Computed values

When the tetragonal ScTaGa (001) surface (P4/nmm) (slab thickness = 14.9 Å) is calculated with r²SCAN, the work function is 3.59 eV.
When the (110) surface of MnPt4Ni5 (P4/m) (8.4 Å film) is calculated with r²SCAN, the work function is 4.75 eV.
When the (110) surface of HfVAu4 (P4/mmm) (7.4 Å film) is calculated with r²SCAN (remark: doubtful), the work function is 4.49 eV.
When the (101) surface of Ti3Co5Al2 (P4/mmm) (11.4 Å film) is calculated with r²SCAN (remark: doubtful), the work function is 3.73 eV.
We ran r²SCAN on the rhombohedral Co₄Pd (101̄1) surface (R3̄m) (slab thickness = 8.8 Å) and found that its work function is 4.57 eV.
When the trigonal V₂Fe (112̄0) surface (P3̄m1) (slab thickness = 8.1 Å) is calculated with DFT-LDA, the work function is 4.98 eV.
When the tetragonal CaScTaIr₂ (100) surface (I4̄m2) (slab thickness = 8.7 Å) is calculated with GGA-PBEsol, the work function is 3.55 eV.
We ran GGA-PBEsol on the tetragonal ThAsS (101) surface (P4/nmm) (slab thickness = 14.3 Å) and found that its work function is 3.96 eV.
We ran r²SCAN on the tetragonal MnFe₂Ni₃ (101) surface (P4/nmm) (slab thickness = 9.9 Å) and found that its work function is 4.28 eV.
When the orthorhombic Ta₆W₅Mo (010) surface (Immm) (slab thickness = 13.6 Å) is calculated with HISS, the work function is 5.06 eV.
When the (10-11) surface of NiAl6 (R-3) (13.8 Å film) is calculated with r²SCAN, the work function is 4.15 eV.
When the tetragonal Pd₂Ag₂Al (110) surface (I4/mmm) (slab thickness = 4.1 Å) is calculated with HSE, the work function is 4.50 eV.
When the orthorhombic YbAu₃ (001) surface (Pmmn) (slab thickness = 15.6 Å) is calculated with MS-PBEl, the work function is 3.32 eV.
When the L10 VRh (101) surface (slab thickness = 6.5 Å) is calculated with r2SCAN+rVV10, the work function is 4.84 eV.
We ran HSEsol on the tetragonal Zr₄CN₃ (110) surface (P4/mmm) (slab thickness = 4.6 Å) and found that its work function is 2.28 eV.
We ran r²SCAN on V substituting for Mo in a sheet of MoTe2 (1 in 12) and found that its work function is 5.09 eV.
We ran MS-B86bl on the orthorhombic Sc₂Ru₃In (100) surface (Cmmm) (slab thickness = 6.6 Å) and found that its work function is 4.23 eV.
When the tetragonal Ca₂Ag (100) surface (I4/mmm) (slab thickness = 7.3 Å) is calculated with r2SCAN+SOC, the work function is 2.96 eV.
We ran r²SCAN on the (100) surface of YCoSn (Pnma) (10.8 Å film) and found that its work function is 4.31 eV.
We ran r2SCAN+rVV10 on the (100) surface of Rb2PdSSe (Imm2) (5.6 Å film) and found that its work function is 3.03 eV.
We ran HSE on the (10-10) surface of LaMn3Ge2 (P63/mmc) (3.5 Å film) and found that its work function is 3.93 eV.
When a film, in (110) orientation, of Mg₃RhCu₂ (~9 Å thick, outermost Mg replaced by Zn) is calculated with HSE, the work function is 4.32 eV.
We ran HSE on a film, in (110) orientation, of MgAg₂Cu (~11 Å thick, outermost Ag replaced by Li) and found that its work function is 3.68 eV.
We ran HSEsol on the tetragonal ordered Hf₀.₈Zr₀.₂C (110) surface (I4/m) (slab thickness = 15.5 Å) and found that its work function is 3.99 eV.